First-principles data

With SCAN, we obtain for ilmenite-type zinc metastannate (R-3) (remark: doubtful: it includes the strain energy of another functional's geometry) an E − E(R32) of -4.11 meV/atom.